1. amorphous SiO2 with 4.1 OH/nm², reaction O-H* + Ru(EtCp)2 → O-Ru(EtCp)* + EtCpH (Ru(EtCp)2 = bis(ethylcyclopentadienyl)ruthenium) at a full inhibitor layer of bis(dimethylamino)dimethylsilane (bound by SiMe2(NMe2)2 + H* → SiC4H12N* + C2H7N; 2.1 per nm²), less one molecule per cell,, supercell area of 1.45 nm²: ωB97M-V//r²SCAN+rVV10 (remark: not checked against measurements; one patch of a glass that a learned potential made; the reference layer relaxed to a lower form; the slab has a lower form) transition-state level, with the zero of energy at the separated reactants 1.28 eV, activation barrier from the adsorbed state 2.39 eV, reaction energy from the separated reactants to the adsorbed products 0.60 eV, overall energy change of reaction from isolated reactants to isolated products 2.10 eV
2. MoO3 adsorbed on Mo(111): detailed balance with unit sticking on RPBE//rev-vdW-DF2 (remark: the same calculation in rev-vdW-DF2 missed its lab check on binding energies) log10 of the desorption rate constant in s⁻¹ at 200 °C -50.8, log10 of the desorption rate constant in s⁻¹ at 300 °C -38.8, log10 of the desorption rate constant in s⁻¹ at 400 °C -30.4
3. θ-aluminium oxide (C2/m, No. 12), F-for-O substitution paired with H at an interstitial site, charge 0, at a 3-fold site of O, C1 symmetry, local vibrational mode: the 3rd highest of 3, a bend or wag of H across its bonds to Al and Al: HSE06 at r²SCAN's lattice vibrational frequency in the harmonic approximation 1194 cm^-1
4. gaseous RuClBr2, name: dibromochlororuthenium: ωB97X-D3(BJ) zero-point vibrational energy 0.077 eV